Simulation summary

When (111) cleavage through a layer of substitutional Se on Cu sites in Cu [Fm-3m, no. 225] (4.52 Se per nm² or 1 per 4 primitive cells of the plane, neutral cell, cut between atomic planes 2.06 Å apart) is calculated with DFT (r2SCAN) (remark: this method missed its lab check), the change in relaxed work of separation per Se atom (bulk-to-surface segregation energy, negative if embrittling) is -1.94 eV and the relaxed (W_sep − W_sep,pure)/W_sep,pure is -44.8 %.
When (111) cleavage through a layer of substitutional Se on Al sites in Al [Fm-3m, no. 225] (3.63 Se per nm² or 1 per 4 primitive cells of the plane, neutral cell, cut between atomic planes 2.30 Å apart) is calculated with r²SCAN+rVV10 on r²SCAN geometries (remark: the same calculation in r2SCAN missed its lab check), the change in relaxed work of separation per Se atom (bulk-to-surface segregation energy, negative if embrittling) is -2.02 eV and the relaxed (W_sep − W_sep,pure)/W_sep,pure is -53.4 %.